Calculated properties

* Al3Co4Ge in Pmmm, cobalt-site rhodium (next to 8 Al), sublattice concentration 1/16: HSE06 hybrid DFT (remark: doubtful: it includes the strain energy of another functional's geometry) substitution energy E_sub -1.79 eV
* C7Si5 in Pm, silicon-site aluminum (site 5 of 5), sublattice concentration 1/20: HSE06 hybrid DFT theoretical largest spacing between adjacent energy levels near the Fermi level 1.022 eV, theoretical E_LUMO − E_HOMO 0.000 eV
* AlCo2Ga in Fm-3m, (110) slab, 4.0 Å slab: MVS magnetization M 0.68 μ_B/atom
* AuGeY in Cmcm: HSE06 hybrid DFT average DOS within approximately ±0.4 eV of the Fermi level 0.307 states/eV per atom
* Ca4La in R-3m, (11-20) slab, 7.6 Å slab: r²SCAN+SOC (remark: doubtful: it includes the strain energy of another functional's geometry) surface energy per unit area 0.60 J m-2
* AlCo7Si8 in P1, two widely spaced dopants: HSE06 hybrid DFT (remark: doubtful: it includes the strain energy of another functional's geometry) pair interaction energy E_int (negative values indicate attraction) 0.275 eV
* Al3PtTaTi in Amm2, platinum-site iridium, sublattice concentration 1/6: HSE06 hybrid DFT substitution energy E_sub 0.71 eV
* PdRhSe3 in R-3, (10-10) surface, 3.7 Å film: GGA-PBEsol conduction band minimum below the vacuum level 4.78 eV